(110) CuZnTe2 surface (space group I-42d, tetragonal) | DFT-PBE | γ_surf: 0.30 J/m2
AlB2N3 (space group P-62m, hexagonal) | DD-r2SCANH | DD-r2SCANH minimum direct gap minus fundamental gap: 0.00 eV
Cs3Li2Y5O10 (space group R3m, rhombohedral) | DFT-r2SCAN | magnetization M: 0.00 Bohr magnetons per atom
4H-SiC, doped with 10^20.5 cm⁻³ Al and 10^19.8 cm⁻³ Ge, grown at 2200 °C with anion share 0.9 | HSE06 defect energies in mass action (remark: in holes, at the solubility limit) | log10 of the doping limit in cm⁻³: 19.36